First-principles data

| Crystal | Space group | Theory | Electron effective mass m* [m₀] |
|---|---|---|---|
| BaHSI | P63mc | PBEsol | 0.72 |
| Al1 In4 P5 | No. 119 | PBEsol | 0.08 |